Calculated properties

Calculations on rhombohedral Co3IrZr2 (R-3m) with PET-OMat-S (machine-learned potential) yield a B0 of 180 GPa.
Calculations on triclinic Br2I4Na2Pt (P-1) with r²SCAN+D3(BJ) (remark: doubtful) yield an electron band mass of 1.48 m₀.